Q: What does r2SCAN give for hexagonal tungsten bronze-type AlF3 (at 600 K)?
A: The 50% thermal conductivity accumulation frequency at 100 nm grain size is 192 cm-1 and the 90% thermal conductivity accumulation frequency at 100 nm grain size is 492 cm-1.

Q: What does r2SCAN give for V2Ca2O7 [C2/m] (at 300 K)?
A: The 50% thermal conductivity accumulation frequency at 100 nm grain size is 83 cm-1 and the 90% thermal conductivity accumulation frequency at 100 nm grain size is 263 cm-1.